* Ta2Nb3N5 in P-6m2: HSE06 mean density of states in a window of roughly ±0.2 eV centred on EF 0.027 states/eV per atom
* Y3PdAg2 in P4/mmm, No. 123, at 0.5 gigapascals: rev-vdW-DF2 mean density of states in a window of roughly ±0.2 eV centred on EF 0.728 states/eV per atom
* Ba2SrMg in F-43m, No. 216: LAK (remark: doubtful) mean density of states in a window of roughly ±0.2 eV centred on EF 0.863 states/eV per atom, average Fermi velocity 2.525 10⁵ m/s
* Fe2Si (diiron silicide) in P-3m1, No. 164: LDA mean density of states in a window of roughly ±0.2 eV centred on EF 0.692 states/eV per atom, spin polarization ratio near the Fermi energy 31.88 %, highest spin magnetic moment among all atomic sites 2.359 μ_B
* YCuSn in P6_3mc, No. 186, with the lattice vectors of YAuSn: WC mean density of states in a window of roughly ±0.2 eV centred on EF 0.165 states/eV per atom
* fcc silver, uniaxial strain ε = +1.6% along [111]: HSE06 mean density of states in a window of roughly ±0.2 eV centred on EF 0.234 states/eV per atom, average Fermi velocity 16.18 10⁵ m/s
* Cu2GeTe3 (copper germanium telluride) in Imm2, No. 44: optB86b-vdW mean density of states in a window of roughly ±0.2 eV centred on EF 0.180 states/eV per atom
* TiRuGe in P-6m2, No. 187: HISS+SOC mean density of states in a window of roughly ±0.2 eV centred on EF 0.434 states/eV per atom, average Fermi velocity 4.969 10⁵ m/s
* GaGeSbSe4 in R3m, No. 160, with the lattice vectors of ScGeSbSe4: r2SCAN mean density of states in a window of roughly ±0.2 eV centred on EF 0.096 states/eV per atom
* RuPt in Pm-3m: LDA mean density of states in a window of roughly ±0.2 eV centred on EF 1.483 states/eV per atom, average Fermi velocity 3.861 10⁵ m/s
* ordered Ta0.5Nb0.5 in Fd-3m, No. 227: HSE06 mean density of states in a window of roughly ±0.2 eV centred on EF 1.128 states/eV per atom, average Fermi velocity 6.493 10⁵ m/s
* Sc2PBi in P6_3/mmc, No. 194, biaxially strained by +1.5% in the (11-20) plane: HISS mean density of states in a window of roughly ±0.2 eV centred on EF 0.205 states/eV per atom, ΔE vs. the undeformed cell 5.098 meV per atom, direction-averaged in-plane stress σip (positive for tension) 2.343 GPa